DFT results

Within GLLB-SC, CsPbCO3H (space group P-6m2) (at 4.5 GPa) is found to have a hole effective mass mh* harmonically averaged over directions of 0.239 m0.
IrAsTe (space group Pca21) was studied in r2SCAN, where its hole effective mass mh* harmonically averaged over directions equals 0.344 m0 and its median ħω of optical transitions equals 3.717 eV.